Calculated properties

oxygen interstitial (O_i) in a-In-Ga-Zn-O with In:Ga:Zn = 4:1:1, peroxide-type site, coordination in charge state 0: O_a (Zn 2.04 Å, In 2.20 Å, In 2.46 Å), O_b (In 2.10 Å, In 2.35 Å) by HSE06 (relaxed in HSE06) (remark: a learned potential made the glass; not checked against measurements, and a related check on crystals missed; one site in one model) => (0/-1) CTL below the CBM 0.31 eV, (-1/-2) CTL below the CBM 1.24 eV, (0/-2) CTL above the VBM 1.44 eV, acceptor ionization energy (0/-1) 1.91 eV, (-1/-2) CTL above the VBM 0.98 eV
clean (111) surface of rhodium, C atom (bonded to H, C and 2 Co) of intact adsorbed dicobalt hexacarbonyl tert-butylacetylene, coverage 1.01 × 10¹⁴ cm⁻² by RPBE ΔSCF on r²SCAN+rVV10 geometries (remark: its lab check passed, but had no case like this; at best metastable, as a reacted form is lower) => carbon 1s electron binding energy below the Fermi level after calibration against a single experimental peak 283.57 eV
CH<sub>3</sub>O on the Al/Sc-terminated (111) surface of Al<sub>3</sub>Sc by rev-vdW-DF2 => Bader charge on the adsorbate (net) -0.96 e, work function shift on adsorption at 1 adsorbate per 1.16 nm² -0.46 eV, ω<sub>max</sub> of the adsorbate (harmonic) 3011 1/cm
reaction Mo(CH2CHCH2)Cp(CO)* → Mo(CH2CHCH2)(CO)* + (Cp)* on Mo(111) by RPBE//rev-vdW-DF2 (remark: DFT didn't follow the whole path) => activation energy (E<sub>a</sub>) relative to the adsorbed reactant state 0.41 eV
polar orthorhombic HfO<sub>2</sub> (space group 29) with a cation-site Ce fraction of 6.25%, no applied stress, random alloy modelled by one Hf<sub>30</sub>Ce<sub>2</sub>O<sub>64</sub> SQS, single-domain, axis convention: 1 the longest axis, 3 parallel to P on the fluorite-referenced branch by r²SCAN+rVV10 (remark: not checked against measurements) => elastic stiffness constant C<sub>44</sub> 96 GPa, elastic stiffness constant C<sub>55</sub> 94 GPa, elastic stiffness constant C<sub>66</sub> 134 GPa
amorphous In-Ga-Zn oxide (In:Ga:Zn = 4:2:3), O atom (neighbours Ga at 1.90 Å (which has 3 O), In at 2.07 Å (5 O), In at 2.33 Å (6 O), In at 2.40 Å (5 O); 2.42 Å from the defect) at an O vacancy (charge 0; the missing O was bonded to 2 In and 1 Ga; nearest metals Ga at 1.6 Å, In at 1.8 Å, In at 1.9 Å, In at 3.1 Å and Ga at 3.3 Å), 1 eV broadening, energy scale calibrated to ZnO's measured peak by r²SCAN with a full core hole (remark: not checked against measurements; a learned potential made the glass) => oxygen K-edge photoabsorption cross section at peak 1 of 3 1.05 Mb, O K-edge absorption cross section at the 2nd of 3 peaks 0.98 Mb, absolute height of the 3rd of 3 oxygen K-edge absorption peaks 0.35 Mb
wurtzite GaN co-doped with Zn (8.33% of cation sites) and Ta (4.17% of cation sites), zero external stress, single Ga<sub>42</sub>Zn<sub>4</sub>Ta<sub>2</sub>N<sub>48</sub> SQS cell, lowest-lying free (unconstrained) switching path found, 48-f.u. cell by r²SCAN+rVV10 => transition-state volume per cation 23.51 Å3, saddle-point c/a ratio 1.645, calculated energy band gap (at the transition state) 1.83 eV
the aqueous cleavage of the Si-O bond of Si(NH2)2(OH)-OSiH3 (a cluster model of silicon oxynitride) by OH⁻, 3 further explicit waters, etchant at 1 mol/L, associative path by ωB97M-V/C-PCM//B3LYP-D4 (remark: this method missed its lab check) => free energy of the pre-reaction complex with respect to the isolated reactants at 25 °C -4.1 kJ mol⁻¹, ΔG‡(TS1) vs. separated reactants (Si–O formation + H transfer, 25 °C) 45.3 kJ mol⁻¹, Gibbs free energy change for forming the intermediate adduct from the separated reactants at 25 °C 15.6 kJ mol⁻¹, G<sub>rel</sub>(TS2) at 25 °C (Si–O bond rupture, isolated reactants = 0) 35.3 kJ mol⁻¹, product-complex free energy at 25 °C, referenced to the free reactants 14.1 kJ mol⁻¹
monoclinic (P21/c) Hf0.5Zr0.5O2 with Sb on 12.5% of the cation sites and compensating vacancies on 3.12% of the O sites, stress-free, one quasi-random Hf14Zr14Sb4O62 cell by HSE06 (remark: not checked against measurements) => shortest pseudocubic lattice parameter 5.173 Å, intermediate pseudocubic lattice parameter 5.188 Å, longest edge of the pseudocubic cell 5.394 Å
hydroxylated α-cristobalite SiO<sub>2</sub>(101) (single silanols, 4.9 OH/nm²), intact adsorbed SnF4, coverage 0.61 × 10¹⁴ cm⁻² by r²SCAN on r²SCAN+rVV10 geometries => vacuum level with the adsorbate relative to that of the adsorbate-free surface 0.68 eV
beta-Si<sub>3</sub>N<sub>4</sub>, pair made of Ge substituting for Si and a N monovacancy, charge -2, spin 1/2, on the N site with 3 Si at a mean 1.74 Å, about Cs symmetry, nucleus: N with 2 Si at 1.66 to 1.67 Å and 1 Ge at 2.15 Å, 2.15 Å from the atom with the most spin, mean of 2 alike by r²SCAN on HSE06 geometries => ¹⁴N nuclear quadrupole coupling constant -1.66 MHz, spin density integrated over the atom's Voronoi cell 0.094 electrons
Ru_i in Si-rich a-SiN:H with 13 at.% H, lowest-energy site per supercell, averaged over supercells by DD-PBE0 on r²SCAN geometries (remark: not checked against measurements; the glass is a bond-switching model; a charge between them is left out, as it didn't stay on the guest) => (+4/+2) CTL above the VBM 0.16 eV
heavily tellurium-doped InP (F-43m, 1.2×10²¹ dopant atoms/cm³ on 6.25% of the phosphorus sites), periodically arranged neutral impurities, cell dimensions from r2SCAN+rVV10 for the undoped crystal, no spin-orbit interaction by LAK on r²SCAN geometries (remark: not checked against measurements) => dopant-induced VB edge shift (host-core reference) -0.071 eV, unfolded spectral weight of the valence band maximum 99 %, Te character of the VBM 5.9 %, doping-induced conduction band edge shift (aligned at the host cores) -0.050 eV, remaining spectral weight at the bottom of the conduction band 92 %, Te character of the CBM 1.3 %
interstitial Na solute atom in hydrogenated amorphous silicon carbonitride SiCN:H (39% H), q = 0, cell-to-cell mean by r²SCAN+rVV10 on r²SCAN geometries (remark: not checked against measurements; the glass is a bond-switching model; charge or spin leaves the guest in some cells) => diffusion barrier for 10 Å of travel starting at the global-minimum site 0.87 eV
monoclinic HfO<sub>2</sub> (space group P2<sub>1</sub>/c), N substituting for O, O site with 3 Hf ligands, mean bond length 2.08 Å, net spin moment 0 μB when the charge is +1 and 1 μB when it is 0 by HSE06 (remark: one charge is never the lowest (negative U); a lower electronic state was found; one vibration describes it poorly; the host also self-traps holes; from an extrapolated curve; such barriers missed their lab check, and real ones can be far lower) => nonradiative hole capture barrier in the Marcus approximation, charge state 0 before capture 0.17 eV
one NO on free-standing 1L h-BN with a ring hexavacancy (6 edge atoms, one H each), translocation transition state by RPBE-D3(0) on r²SCAN+rVV10 geometries (remark: the molecule can also react with the sheet) => total spin magnetic moment 1 μB
clean (0001) surface of ruthenium, surface Ru atom (bonded to H and 9 Ru; level with the adsorbate-free surface's top heavy atom; one of 3 alike) beside reacted HBr (split into Br (on Ru) and H (on Ru)), coverage 0.99 × 10¹⁴ cm⁻² by r²SCAN on r²SCAN+rVV10 geometries (remark: other products may be lower) => ground-state partial charge on Ru from Bader analysis 0.03 e, Bader atomic charge q(Ru) in the core-hole final state, hole charge counted -0.26 e
cubic Si (space group Fd-3m), interstitial Fe at the perfect screw dislocation, Burgers vector 1/2⟨110⟩, line along ⟨110⟩, core structure: glide set, reconstructed with a double period, one defect per 15.4 Å of line by r2SCAN (remark: not checked against measurements) => ε(+1/0) − E<sub>VBM</sub> in the bulk 0.15 eV
c-In<sub>2</sub>O<sub>3</sub>, Co substituting for In, charge +1, spin 1/2, on the In site with 6 O at a mean 2.18 Å, about S6 symmetry, nucleus: O with 4 In at 2.11 to 2.24 Å, 4.02 Å from the atom with the most spin, mean of 6 alike by r²SCAN on HSE06 geometries => electric quadrupole interaction constant eQV_zz/h of O-17 1.67 MHz, spin density integrated over the atom's Voronoi cell 0.002 electrons
(010) face of orthorhombic NiSi (Pnma, b shortest), initially bare, with hydrogen adsorbed at an areal density of 14.2 atoms nm⁻², removal of one surface atom as SiH4(g), cell area 1.13 nm² by r²SCAN+rVV10 (remark: not checked against measurements; a rebuilt layer, which a real surface needn't reach; an upper bound; the starting surface has a lower form) => lowest removal energy found among the sites, with any ligands supplied by the surface 3.02 eV
hydrogen interstitial (H_i) in amorphous In-Zn oxide with In:Zn = 1:2, structure 1, 156 atoms per cell by HSE06 + transition-state theory with r²SCAN prefactors (remark: a learned potential made the glass; the activation energy is too high, to judge by measurements) => activation energy for defect diffusion (charge +1, 100–400 °C) 1.11 eV, Arrhenius pre-exponential of the diffusivity as log10(D<sub>0</sub> in cm²/s), q = +1, T = 100–400 °C -1.4
aqueous-phase reaction between HF and Si(OH)<sub>3</sub>(OIn(OH)<sub>2</sub>(H<sub>2</sub>O)) producing Si(OH)<sub>4</sub> and InF(OH)<sub>2</sub>(H<sub>2</sub>O), in pure water, 1 M undissociated molecules, continuum solvation only by PBE0-D3(BJ)/SMD//B3LYP-D4 (remark: checked against only a few measurements; the continuum hydrates HF too weakly) => ΔG of reaction (25 °C) -27.6 kJ mol⁻¹
loss of one H atom from adsorbed CH<sub>3</sub>C(CH<sub>2</sub>)OH to the Co/Si-terminated CoSi<sub>2</sub>(110) surface, leaving CH<sub>3</sub>C(CH)OH* and H* by RPBE//rev-vdW-DF2 (remark: not checked against measurements) => ΔE<sub>r</sub> (each adsorbed species calculated separately) 0.06 eV
protolysis reaction MoCl<sub>5</sub>(g) + CH<sub>3</sub>CH(CH<sub>3</sub>)OH(g) → Mo(CH<sub>3</sub>CH(CH<sub>3</sub>)O)Cl<sub>4</sub>(g) + HCl(g) by r²SCAN-D4//ωB97X-D3(BJ) (remark: the same calculation in ωB97M-V missed its lab check on activation energies) => H(TS) − H(separated reactants) at 298 K on the doublet (S = 1/2) surface -22.2 kJ mol⁻¹
formation of [Ti(C<sub>5</sub>H<sub>7</sub>O<sub>2</sub>)(OH)(H<sub>2</sub>O)<sub>3</sub>]²⁺ from [TiO(H<sub>2</sub>O)<sub>5</sub>]²⁺ and C<sub>5</sub>H<sub>8</sub>O<sub>2</sub> with release of 2 H<sub>2</sub>O in aqueous solution, ligand, in any protonation state: acetylacetonate by ωB97M-V/SMD//B3LYP-D4 with no outer waters (remark: not checked against measurements, and ωB97M-V/SMD's mean absolute error on binding constants is 8.1 log units) => log_10 K (25 °C) 1.8, standard Gibbs free energy of reaction at 25 °C -10.5 kJ mol⁻¹
4H-SiC (space group P6<sub>3</sub>mc), pair made of P substituting for Si and an interstitial H atom, at the h site of Si, total magnetic moment 1 μ_B for q = +1 and 0 μ_B for q = 0, metastable configuration for q = +1 by HSE06 + one-dimensional multiphonon theory (remark: one charge is never the lowest (negative U); such values missed their lab check badly, and real capture can be far faster) => hole-capture cross section of the 0 charge state at 300 K, direct multiphonon process 7.9e-16 cm², hole-capture cross section of the 0 charge state at 150 K, direct multiphonon process 1.2e-15 cm², hole-capture cross section of the 0 charge state at 450 K, direct multiphonon process 6e-16 cm², C<sub>p</sub> (300 K, direct multiphonon capture, defect charge q = 0 before capture) 7.2e-09 cm³/s, activation energy of the hole capture cross section near 300 K for charge state 0 -0.02 eV
a-InGaZnO<sub>4</sub> at a low density of 5.24 g/cm³, Zn atom (bonded to 5 O; 3.76 Å from the defect) at an O vacancy holding one H (charge -1; as H on metal; the missing O was bonded to 1 In, 2 Ga and 1 Zn; nearest metals Zn at 1.6 Å, In at 2.0 Å, Ga at 2.3 Å, In at 3.2 Å and Ga at 3.4 Å) by r2SCAN (remark: such values missed their lab check; a learned potential made the glass; it may ionize in a larger cell; metals trap two of the electrons, and in HSE06 such forms are almost never as stable as charge +1) => ⁶⁷Zn quadrupolar coupling constant C_Q -23.9 MHz, asymmetry η<sub>Q</sub> of the quadrupole coupling tensor 0.83
the reaction cyclo[CH2CH2CH2CH2CH2CH]* → cyclo[CH2CH2CH2CH2CHCH]* + H* on Cu(111) by harmonic transition-state theory on RPBE//rev-vdW-DF2 => log10(k<sub>1</sub>/s⁻¹), forward step, T = 200 °C 5.3, log10(k<sub>1</sub>/s⁻¹), forward step, T = 300 °C 6.8, log10(k<sub>1</sub>/s⁻¹), forward step, T = 400 °C 7.8, log10(k<sub>rev</sub>/s⁻¹) at 300 °C, per site at unit coverages 3.7
V_O defect in amorphous In-Ga-Zn oxide, In/Ga/Zn = 1/1/4, E<sub>F</sub> at the CBM, referenced to ½O<sub>2</sub> by HSE06 (remark: a learned potential made the glass; not checked against measurements; some of its traps are shallow in r2SCAN, and may ionise in a larger cell) => SD of E<sub>form</sub> over sites (charge state 0) 0.35 eV
interstitial C near the interface of SiO<sub>2</sub> on the polar faces of 4H-SiC, 2.2 Å into amorphous SiO<sub>2</sub> from interface 2 (C face, (000-1), of 4H-SiC), bonded to 2 O + 1 Si at charge +2 and to 1 O + 2 Si at charge -2 by HISS (remark: one site in one model; a metastable level in HSE06; includes a wider rearrangement of the stack; the same calculation in HSE06 missed its lab check) => defect level (+2/+1) above E<sub>V</sub> of 4H-SiC 1.11 eV, defect level (+1/0) above E<sub>V</sub> of 4H-SiC 0.90 eV
zinc blende SiGe, Ga diffusing interstitially, an ordered alloy, path: the lowest for long-range travel, charge +1 by PBEsol (remark: not checked against measurements) => lowest principal value of the elastic dipole difference, saddle point minus orientation-averaged ground state (positive = expansive) -7.6 eV, intermediate principal value of the saddle-point elastic dipole tensor relative to the orientation-averaged ground state (positive = expansive) 6.2 eV, maximum eigenvalue of the elastic dipole difference P<sub>saddle</sub> − ⟨P<sub>gs</sub>⟩, with ⟨ ⟩ the average over orientations (positive = expansive) 6.2 eV
breakdown of Rh(C2H4)Cl2 already adsorbed on Al/Rh-terminated RhAl(110) into RhCl2* and C2H4* by r²SCAN+rVV10//rev-vdW-DF2 (remark: the same calculation in rev-vdW-DF2 missed its lab check; DFT didn't follow the whole path) => activation energy (E<sub>a</sub>) relative to the adsorbed reactant state 0.59 eV